DFT results

orthorhombic Na2Pt3Al9 (Cmcm, no. 63) / r²SCAN / density: 6.18 g/cm³ / energy above competing phases: -31 meV/atom / cohesive energy: 4.36 eV/atom / states at Fermi level: 0.27 per eV per atom
monoclinic HgCd2S3 (Cc, no. 9) / r²SCAN / electronic permittivity by r2SCAN: 6.54